First-principles data

[r2SCAN] Lu(SeO3)F (P21/m): maximum phonon frequency ω_max at the Gamma point (no NAC) = 870 cm-1, dominant Raman peak position (120–400 cm⁻¹ window) = 266 cm-1, Raman scattering efficiency of the strongest peak in the 120–400 cm⁻¹ range = 25.0 10⁻⁹ per cm and steradian, total Raman scattering efficiency in the 120–400 cm⁻¹ range (excluding LO modes) = 73.7 10⁻⁹ per cm and steradian, area of the strongest Raman peak at 120–400 cm⁻¹ normalized to the total area above 50 cm⁻¹ (LO phonons omitted) = 6 %
[r2SCAN] LaAu4 (I4/mmm): maximum phonon frequency ω_max at the Gamma point (no NAC) = 166 cm-1, lowest optical phonon frequency = 23 cm-1, La vibrational wavenumber (in phase with its own images) = 96 cm-1
[r2SCAN] M-fergusonite lutetium niobate: maximum phonon frequency ω_max at the Gamma point (no NAC) = 812 cm-1, dominant Raman peak position (120–400 cm⁻¹ window) = 324 cm-1, Raman scattering efficiency of the strongest peak in the 120–400 cm⁻¹ range = 274.1 10⁻⁹ per cm and steradian, total Raman scattering efficiency in the 120–400 cm⁻¹ range (excluding LO modes) = 615.9 10⁻⁹ per cm and steradian, integrated intensity of the strongest Raman peak between 120 and 400 cm⁻¹ relative to the whole spectrum = 19 %
[r2SCAN+rVV10] RbKGe2Cl6 (P21/m): maximum phonon frequency ω_max at the Gamma point (no NAC) = 332 cm-1, dominant Raman peak position (120–400 cm⁻¹ window) = 248 cm-1, Raman scattering efficiency of the strongest peak in the 120–400 cm⁻¹ range = 539.6 10⁻⁹ per cm and steradian, total Raman scattering efficiency in the 120–400 cm⁻¹ range (excluding LO modes) = 979.7 10⁻⁹ per cm and steradian, integrated intensity of the strongest Raman peak between 120 and 400 cm⁻¹ relative to the whole spectrum = 50 %
[r2SCAN+rVV10] copper(I) tetrabromoaluminate (P-42c): maximum phonon frequency ω_max at the Gamma point (no NAC) = 408 cm-1, dominant Raman peak position (120–400 cm⁻¹ window) = 209 cm-1, Raman scattering efficiency of the strongest peak in the 120–400 cm⁻¹ range = 224.4 10⁻⁹ per cm and steradian, total Raman scattering efficiency in the 120–400 cm⁻¹ range (excluding LO modes) = 468.7 10⁻⁹ per cm and steradian, integrated intensity of the strongest Raman peak between 120 and 400 cm⁻¹ relative to the whole spectrum = 36 %
[r2SCAN+rVV10] bismuth chloride (Pnma): maximum phonon frequency ω_max at the Gamma point (no NAC) = 305 cm-1, dominant Raman peak position (120–400 cm⁻¹ window) = 238 cm-1, Raman scattering efficiency of the strongest peak in the 120–400 cm⁻¹ range = 1917.1 10⁻⁹ per cm and steradian, total Raman scattering efficiency in the 120–400 cm⁻¹ range (excluding LO modes) = 4046.9 10⁻⁹ per cm and steradian, integrated intensity of the strongest Raman peak between 120 and 400 cm⁻¹ relative to the whole spectrum = 40 %
[r2SCAN] Li6PbSi (P4/mmm): maximum phonon frequency ω_max at the Gamma point (no NAC) = 415 cm-1, lowest optical phonon frequency = 99 cm-1, root mean square phonon frequency ω_rms = 279 cm-1
[r2SCAN+rVV10] LiI·H2O (Pmma): maximum phonon frequency ω_max at the Gamma point (no NAC) = 3527 cm-1, Raman scattering efficiency of the strongest peak in the 120–400 cm⁻¹ range = 26.7 10⁻⁹ per cm and steradian, total Raman scattering efficiency in the 120–400 cm⁻¹ range (excluding LO modes) = 55.7 10⁻⁹ per cm and steradian, integrated intensity of the strongest Raman peak between 120 and 400 cm⁻¹ relative to the whole spectrum = 4 %